Calculations on a Bi dopant on a Se site in Zn3Se2Te [No. 119] (1 of 10 replaced) with PBEsol (remark: doubtful) yield a net spin magnetic moment per cell of 0.300 Bohr magnetons and a largest on-site spin moment of 0.056 Bohr magnetons.
With MEAM (force field), we obtain for TiAl3N4 [I4/mmm] an average volume per atom of 9.0 A^3/atom.
Calculations on the (0001) Al2Pt3 surface [No. 194] (slab thickness = 13.0 Å) with HSE12 yield a calculated bandgap of 0.00 eV.
Calculations on K2IrF6 [P-3m1] with LDA yield a largest on-site spin moment of 0.644 Bohr magnetons.